First-principles data

ordered Ge0.375Si0.625 (space group #156), sheared by +5.4% between the [1-100] and [11-20] axes by PBE0 (remark: doubtful: the step to a band edge, which was taken from another method's bands, may not hold here) -> calculated band gap Eg 0.88 eV
ordered Ba0.5Sr0.5ZrO3 (space group #65) by SCAN -> calculated band gap Eg 3.71 eV
In2GaN3 (space group P3m1), +4.5% shear strain between [1-100] and [0001] by LDA (remark: doubtful: the gap is so narrow that the bands may be crossed or inverted) -> calculated band gap Eg 0.12 eV
KRbSn2O3 (space group R-3m), +1.6% biaxial strain in the (0001) plane by PBE+D3(BJ) -> calculated band gap Eg 1.24 eV
zinc-blende AlP (space group F-43m) by GW (G0W0@LDA) -> calculated band gap Eg 2.40 eV; vs lab value: band gap 2.5 eV (300 K)
rutile tin(IV) oxide, under uniaxial strain of -0.75% in the [100] direction by HSE06 -> calculated band gap Eg 2.85 eV; vs lab value: unstrained SnO2 (rutile, P42/mnm): band gap 3.7 eV
MoTaW2 (space group #123), constrained to the TiTaW2 lattice by PBE -> calculated band gap Eg 0.00 eV
Y2PtPdBi2 (space group R3m) by WC -> calculated band gap Eg 0.00 eV